{"compound": "monoclinic AuGaS2", "space_group": "#9", "method": "PET-MAD-S 1.6+D3(BJ) (machine-learned potential)", "lowest optical-branch frequency at the BZ center (negative for an imaginary mode) [1/cm]": 59.53}
{"compound": "hexagonal TiVC2", "space_group": "#194", "method": "PBEsol", "lowest optical-branch frequency at the BZ center (negative for an imaginary mode) [1/cm]": 172.4}
{"compound": "Ga3AlP2Sb2", "space_group": "R3m", "method": "PBEsol", "lowest optical-branch frequency at the BZ center (negative for an imaginary mode) [1/cm]": 40.70}
{"compound": "monoclinic CaOBr", "space_group": "#12", "method": "MACE-MPA-0+D3(BJ) (machine-learned potential)", "lowest optical-branch frequency at the BZ center (negative for an imaginary mode) [1/cm]": 62.29}
{"compound": "Y3PtIn5", "space_group": "P-62m", "method": "PBEsol", "lowest optical-branch frequency at the BZ center (negative for an imaginary mode) [1/cm]": 71.87}
{"compound": "tetragonal Ag4Sn", "space_group": "#87", "method": "PBEsol", "lowest optical-branch frequency at the BZ center (negative for an imaginary mode) [1/cm]": 80.70}
{"compound": "hexagonal Hf4GaAsN2", "space_group": "#187", "method": "PET-OMAD-S (machine-learned potential)", "lowest optical-branch frequency at the BZ center (negative for an imaginary mode) [1/cm]": 68.37}
{"compound": "orthorhombic WMo4Ge10", "space_group": "#69", "method": "SevenNet-l3i5 (machine-learned potential)", "lowest optical-branch frequency at the BZ center (negative for an imaginary mode) [1/cm]": 38.29}
{"compound": "orthorhombic MgScZn3", "space_group": "#63", "method": "PBEsol", "lowest optical-branch frequency at the BZ center (negative for an imaginary mode) [1/cm]": 57.85}
{"compound": "MgPb2S3", "space_group": "Immm", "method": "PBEsol", "lowest optical-branch frequency at the BZ center (negative for an imaginary mode) [1/cm]": -71.00}
{"compound": "trigonal Ni2Au3CuSn6", "space_group": "#162", "method": "SevenNet-0 (machine-learned potential)", "lowest optical-branch frequency at the BZ center (negative for an imaginary mode) [1/cm]": 37.95}
{"compound": "trigonal InAl3N2As2", "space_group": "#156", "method": "PET-OMat-S (machine-learned potential)", "lowest optical-branch frequency at the BZ center (negative for an imaginary mode) [1/cm]": 53.66}
{"compound": "rhombohedral LaRhCuZn", "space_group": "#160", "method": "MACE-MPA-0 (machine-learned potential)", "lowest optical-branch frequency at the BZ center (negative for an imaginary mode) [1/cm]": 61.93}
{"compound": "tetragonal Y5AuSe4", "space_group": "#87", "method": "SevenNet-l3i5 (machine-learned potential)", "lowest optical-branch frequency at the BZ center (negative for an imaginary mode) [1/cm]": 33.23}
{"compound": "rhombohedral Ba2NiZn", "space_group": "#160", "method": "PBEsol", "lowest optical-branch frequency at the BZ center (negative for an imaginary mode) [1/cm]": 41.01}
{"compound": "Mg6S5Se", "space_group": "C2/m", "method": "SevenNet-0+D3(BJ) (machine-learned potential)", "lowest optical-branch frequency at the BZ center (negative for an imaginary mode) [1/cm]": 121.7}
{"compound": "tetragonal LaRu2SiAs", "space_group": "#107", "method": "PBEsol", "lowest optical-branch frequency at the BZ center (negative for an imaginary mode) [1/cm]": 118.4}
{"compound": "tetragonal YNi4Sb2", "space_group": "#136", "method": "PBEsol", "lowest optical-branch frequency at the BZ center (negative for an imaginary mode) [1/cm]": 63.76}
{"compound": "orthorhombic RhCu5", "space_group": "#65", "method": "PET-MAD-S 1.6 (machine-learned potential)", "lowest optical-branch frequency at the BZ center (negative for an imaginary mode) [1/cm]": 138.7}
{"compound": "tetragonal CoNi2Al2", "space_group": "#139", "method": "EAM (force field)", "remark": "doubtful: it relaxed to a cell whose proportions differ from the given one's by over 8%", "lowest optical-branch frequency at the BZ center (negative for an imaginary mode) [1/cm]": 169.6}
{"compound": "orthorhombic CuAl5", "space_group": "#47", "method": "PBEsol", "lowest optical-branch frequency at the BZ center (negative for an imaginary mode) [1/cm]": 99.24}
{"compound": "In2Ga2PSb3", "space_group": "P3m1", "method": "PET-OMat-S (machine-learned potential)", "lowest optical-branch frequency at the BZ center (negative for an imaginary mode) [1/cm]": 29.98}
{"compound": "orthorhombic SrMg5In6", "space_group": "#65", "method": "PET-OMat-S (machine-learned potential)", "remark": "doubtful: it relaxed to a cell whose proportions differ from the given one's by over 8%", "lowest optical-branch frequency at the BZ center (negative for an imaginary mode) [1/cm]": 44.94}
{"compound": "monoclinic Sr2Pd2Bi3", "space_group": "#12", "method": "PET-MAD-S 1.6 (machine-learned potential)", "lowest optical-branch frequency at the BZ center (negative for an imaginary mode) [1/cm]": 39.33}
{"compound": "monoclinic W5Ag2", "space_group": "#12", "method": "PBEsol", "lowest optical-branch frequency at the BZ center (negative for an imaginary mode) [1/cm]": 51.69}
{"compound": "Zn3S2Te", "space_group": "P63mc", "method": "MACE-MPA-0 (machine-learned potential)", "lowest optical-branch frequency at the BZ center (negative for an imaginary mode) [1/cm]": 25.79}
{"compound": "orthorhombic ReFeP", "space_group": "#62", "method": "PET-OMat-S (machine-learned potential)", "lowest optical-branch frequency at the BZ center (negative for an imaginary mode) [1/cm]": 107.4}
{"compound": "monoclinic Sr4Cu2Al3", "space_group": "#12", "method": "PET-OMat-S (machine-learned potential)", "lowest optical-branch frequency at the BZ center (negative for an imaginary mode) [1/cm]": 57.31}
{"compound": "TiNbMo5", "space_group": "Fmm2", "method": "PBEsol", "lowest optical-branch frequency at the BZ center (negative for an imaginary mode) [1/cm]": 62.89}
{"compound": "cubic WRuGe2", "space_group": "#225", "method": "PET-MAD-S 1.6 (machine-learned potential)", "lowest optical-branch frequency at the BZ center (negative for an imaginary mode) [1/cm]": 128.9}
{"compound": "rhombohedral Mg8Ag6Sn", "space_group": "#148", "method": "MACE-MPA-0 (machine-learned potential)", "lowest optical-branch frequency at the BZ center (negative for an imaginary mode) [1/cm]": 49.23}
{"compound": "orthorhombic Hf3CSb", "space_group": "#63", "method": "PBEsol", "lowest optical-branch frequency at the BZ center (negative for an imaginary mode) [1/cm]": 85.57}